DFT results

1. MgAl$_2$O$_4$ (magnesium aluminium oxide) (I4$_1$/amd), Na atom occupying a Mg lattice site, sublattice concentration 1/4: GGA-PBE net spin moment of the cell 0.998 μB, largest spin moment on one atom 0.172 μB
2. In2Ga2PAs3 (R3m), neutral As vacancy (next to 4 Ga), 32-atom cell, from the pure elements: PET-OMat-S (machine-learned potential) formation energy 2.79 eV
3. Al2 Co1 (P$\bar{3}$m1), Zn atom occupying a Co lattice site, 12.5% Zn doping: GGA-PBE lattice constant a 2.758 Å, lattice constant c 13.07 Å, mean distance from the doped site to its 12 nearest neighbours 2.675 Å, change in volume per atom 1.490 %
4. S2 Se2 Ta1 W1 (P3m1): rev-vdW-DF2 density of states within about 0.4 eV of the Fermi level 0.356 states/eV per atom